PBE+D3(BJ) predicts that a two-dimensional (2D) nanosheet of Sb$_{2}$Se$_{2}$Te [R$\bar{3}$m] (layer count 2) has a cleavage energy of 0.43 J/m2.
LDA gives Zn$_{3}$SSe$_{2}$(11$\bar{2}$0) [P3m1] (slab thickness = 6.0 Å) an electron affinity of 3.90 eV.
r²SCAN predicts that PdNi$_{3}$Ir$_{4}$Ge$_{3}$Si$_{5}$ [Pm] has a formation energy of -0.51 eV/atom.
PBEsol predicts that $\mathrm{Zr_{i}}^{×}$ in CuZrSi$_{2}$ [P4/nmm] (vs. pure elements, 32 atoms/cell) has a formation energy of 2.16 eV.